DFT results

At the DFT (PBEsol) level, the (100) surface of Ca2SnO4 (Pbam) (8.6 Å film) shows an electron affinity of 3.87 eV.
According to r2SCAN meta-GGA, a neutral Y monovacancy (VY) in YCoBN (P4/nmm) (periodic cell with 32 atoms) has a mean outward shift of the defect site's first shell of neighbours of 0.090 Å and a largest shift of a host atom of 0.127 Å.
According to HSE06 hybrid DFT, Zr2MoRh (Fm-3m) (remark: doubtful: it includes the strain energy of another functional's geometry) has a formation energy of -0.53 eV per atom.
According to DFT-LDA, Rh substituting for Nb in rock-salt NbC (Fm-3m) (1 in 27) has a density of states within about 0.4 eV of the Fermi level of 0.410 states/eV per atom.
At the optB86b-vdW level, the (100) surface of NbRu5 (Cmmm) (5.7 Å thick film) shows a density of states within about 0.2 eV of the Fermi level of 1.624 states/eV per atom.
According to r2SCAN+D3(BJ), the (101) surface of Rb2TiCl4Br2 (I4/mmm) (11.7 Å thick film) has a calculated smallest direct gap of 2.139 eV.
According to r2SCAN meta-GGA, the (110) surface of Rb2Cd2SSe2 (C2/m) (12.2 Å thick film) has an electron affinity of 2.07 eV.
According to HSE06 hybrid DFT, V4InAlC2 (P-6m2) has a calculated band gap of 0.00 eV.
According to BLYP+D3(BJ), a S atom occupying a P lattice site (SP) (site 5 of 5) in In8P5As3 (P3m1) (1 out of 15) (remark: doubtful: it includes the strain energy of another functional's geometry) has a substitution energy of -0.55 eV.
According to DFT (PBEsol), a Pb atom occupying a K lattice site (PbK) in K2AuMnBr6 (P-1) (1 out of 6) has a net spin moment of the cell of 13 μB and a largest spin moment on one atom of 4.022 μB.
At the DFT (PBEsol) level, Mn2Ni2Co (Cm) shows a density of states within about 0.4 eV of the Fermi level of 1.426 states/eV per atom, a spin polarisation near the Fermi level of -22.56 % and a largest spin moment on one atom of 1.346 μB.
At the HSE06 hybrid DFT level, the (110) surface of Au2Ag7Ga2 (C2/m) (13.9 Å film) shows a density of states within about 0.2 eV of the Fermi level of 0.285 states/eV per atom.